HSE06 hybrid DFT run on tetragonal Ti2MoRu (P4/mmm) finished: average DOS within approximately ±0.4 eV of the Fermi level = 0.704 states/eV per atom
GGA-PBEsol run on RuIr3Co3 (P63/m), neutral Ir vacancy, 28-atom cell finished: average DOS within approximately ±0.4 eV of the Fermi level = 1.378 states/eV per atom, spin polarization near the Fermi level = 3.22 %, largest on-site spin moment = 1.214 μ_B
HSE06 hybrid DFT run on β-Ti3Au (Pm-3n), Pb substituting for Au, 1 in 8 finished: average DOS within approximately ±0.4 eV of the Fermi level = 0.566 states/eV per atom
r2SCAN meta-GGA run on LaYAuSi3 (Fmmm), neutral Si-on-Au antisite, 24-atom cell finished: average DOS within approximately ±0.4 eV of the Fermi level = 0.333 states/eV per atom
r²SCAN+SOC run on cubic AgTeF6 (Fm-3m), neutral F self-interstitial (F_i), 32-atom cell finished: average DOS within approximately ±0.4 eV of the Fermi level = 0.380 states/eV per atom
r2SCAN meta-GGA run on monoclinic Pt7PdGe2Si6 (Pm), neutral missing Pt atom (VPt) (site 4 of 7), 32-atom cell finished: average DOS within approximately ±0.4 eV of the Fermi level = 0.253 states/eV per atom
vdW-DF run on Pd2P (Cmc21) finished: average DOS within approximately ±0.4 eV of the Fermi level = 0.341 states/eV per atom
r2SCAN meta-GGA run on hexagonal Ca2PtGe3 (P6/mmm), Na substitutional on Ca (NaCa) (next to 8 Ge and 4 Pt), 1 in 8 finished: average DOS within approximately ±0.4 eV of the Fermi level = 0.261 states/eV per atom
r2SCAN meta-GGA run on CsCl-type IrAl (remark: doubtful) finished: average DOS within approximately ±0.4 eV of the Fermi level = 0.325 states/eV per atom
HISS run on LaScGa2 (P4/mmm), Li substituting for Ga, 5% Li finished: average DOS within approximately ±0.4 eV of the Fermi level = 0.446 states/eV per atom
DFT-LDA run on orthorhombic La2AlSi (Amm2), neutral Al self-interstitial (Al_i), 48-atom cell finished: average DOS within approximately ±0.4 eV of the Fermi level = 0.809 states/eV per atom
HSE06 hybrid DFT run on trigonal CoGa2Al6 (P31m) finished: average DOS within approximately ±0.4 eV of the Fermi level = 0.220 states/eV per atom
GGA-PBEsol run on orthorhombic MgZrRh (Pnma) finished: average DOS within approximately ±0.4 eV of the Fermi level = 0.619 states/eV per atom, G_VRH = 44.29 GPa, Young's modulus E in the Hill approximation = 117.9 GPa, polycrystalline Poisson's ratio ν (Hill average) = 0.331, polycrystalline longitudinal sound velocity = 5.073 km s⁻¹, polycrystalline shear wave velocity = 2.551 km s⁻¹
GGA-PBEsol run on Mg2Pd3Cu3 (Pmmm), Li substituting for Cu (next to 4 Cu, 4 Mg and 4 Pd), 1 in 12 finished: average DOS within approximately ±0.4 eV of the Fermi level = 0.259 states/eV per atom
GGA-PBEsol run on tetragonal Mg12RhIn3 (P4/mmm) finished: average DOS within approximately ±0.4 eV of the Fermi level = 0.434 states/eV per atom
rev-vdW-DF2 run on tetragonal Nb4SiBi2 (I4/mcm) finished: average DOS within approximately ±0.4 eV of the Fermi level = 0.589 states/eV per atom